trigonal ordered HfSe0.75S1.25 (space group P3m1) by PBEsol+D3(BJ) → calculated Eg 0.2 eV
Sr3MnVO7 (space group Amm2) by PBE+U → E_form -2.8 eV/atom